Computed values

At the r2SCAN+rVV10 level, Al2Ga2N2PAs [Amm2, orthorhombic] (superlattice with a 1 + 1 repeat) (remark: doubtful) shows a real refractive index (193 nm) of 2.392.
At the r²SCAN level, Pd5Sn [Cmmm] (remark: doubtful: two programs disagree under PBEsol) shows a real refractive index (193 nm) of 1.276.
According to GGA-PBEsol, BaAg2 [P6/mmm] (remark: doubtful: two programs disagree under PBEsol) has a real refractive index (193 nm) of 0.995.
According to MS-B86bl, Hf4GaSn [P4/mcc, tetragonal] (superlattice with a 1 + 1 repeat) (remark: doubtful) has a real refractive index (193 nm) of 2.031.
According to r²SCAN, Pd4Si [Cmmm] (remark: doubtful: two programs disagree under PBEsol) has a real refractive index (193 nm) of 1.222.